First-principles data

compound, case, functional, result
single molybdenum solute atom on a substitutional site 3.7 Å below the (100) surface of rhodium, -, rev-vdW-DF2, height of Mo above the clean surface's top atoms -3.74 Å; displacement of Mo from the lattice site 0.00 Å; distance from Mo to the nearest Rh 2.68 Å; Bader charge of Mo 0.95 e; largest displacement of a host atom 0.05 Å
substitutional Mo on the Si site 3.1 Å below the Ni-terminated δ-Ni2Si(100) surface, "shortest axis b, longest axis c", rev-vdW-DF2, height of Mo above the clean surface's top atoms -2.95 Å; displacement of Mo from the lattice site 0.13 Å; distance from Mo to the nearest Ni 2.40 Å; Bader charge of Mo 0.68 e; largest displacement of a host atom 0.13 Å